Calculations on ordered Sn₀.₂₅Ge₀.₇₅Br₂ in #187 with rev-vdW-DF2 yield an electron band mass of 1.10 m_e.